Simulation summary

Q: What does DFT-PBEsol give for trechmannite (AgAsS<sub>2</sub>) (ε<sub>biax</sub> = +2% in the (0001) plane)?
A: The computed E<sub>g</sub> (direct) is 1.167 eV.
In the lab, unstrained AgAsS2 (phase not stated) shows a smallest direct gap of 2.14 eV (293 K, photoconductivity spectral maximum).

Q: What does DFT-PBE give for a 2D form of GaBi<sub>2</sub>SbTe<sub>6</sub>?
A: The computed electronic band gap is 0.33 eV.

Task: estimate the rigid-ion Morse (force field) result for ZnMgSi<sub>4</sub>O<sub>10</sub> (space group Amm2, no. 38) (remark: doubtful: it relaxed to a cell whose proportions differ from the given one's by over 8%; without LO-TO splitting).
Answer: top zone-centre optical mode 932 cm^-1

Task: estimate the PBE+D3(BJ) result for BiSb<sub>3</sub>Te<sub>6</sub> (space group Cm, no. 8).
Answer: shortest bond length from Sb to its first coordination sphere 2.877 angstrom and maximum first-shell bond length around antimony 3.287 angstrom

Task: estimate the DFT (r2SCAN) result for Al<sub>4</sub>NiPt<sub>3</sub> (space group R3, no. 146) (ε<sub>biax</sub> = -0.5% in the (0001) plane) (remark: without LO-TO splitting).
Answer: top zone-centre optical mode 376 cm^-1

Task: estimate the PBE+U result for Co<sub>2</sub>CuO<sub>2</sub>S<sub>2</sub> (space group Imma, no. 74) (remark: doubtful).
Answer: electronic density of states near the Fermi level (within about 0.4 eV) 0.382 states/eV per atom

Task: estimate the DFT-PBEsol result for Cr<sub>6</sub>PAs<sub>5</sub> (space group R32, no. 155).
Answer: a-axis length 6.131 angstrom, unit-cell parameter c 16.55 angstrom, crystal density 6.636 g/cm^3 and mean nearest-neighbor separation 2.397 angstrom

Q: What does DFT-PBE give for CuNiF4 (space group Cmmm) (+3% uniaxial strain along [100]) (remark: doubtful)?
A: The a-axis length is 6.852 angstrom, the unit cell dimension b is 6.752 angstrom, the unit-cell parameter c is 3.081 angstrom, the crystal density is 4.619 g/cm^3, the mean nearest-neighbor separation is 2.032 angstrom and the shortest bond length from F to its first coordination sphere is 2.017 angstrom.